First-principles data

| compound | system | theory | remark | Ru 3d5/2 core-level binding energy (CLBE, Fermi-level reference, aligned to one measured peak) [eV] | ruthenium 3d5/2 core-electron binding energy shift (ΔCEBE) from the same level in the substrate [eV] | Ru 3d5/2 XPS shift due to initial-state effects, measured from the substrate's own peak [eV] | final-state relaxation term in BE(Ru 3d5/2) − BE(substrate Ru 3d5/2) [eV] |
|---|---|---|---|---|---|---|---|
| bare Ru(0001) | surface Ru atom (bonded to H and 9 Ru, and to Si of the adsorbate; 0.1 Å above the adsorbate-free surface's top heavy atom) beside intact adsorbed SiH2, coverage 0.99 per nm² | r2SCAN ΔSCF on r2SCAN+rVV10 geometries | its lab check passed, but had no case like this; partly dissociated, with a bond stretched by over 18%; at best metastable, as a reacted form is lower | 279.81 | -0.18 | -0.23 | 0.05 |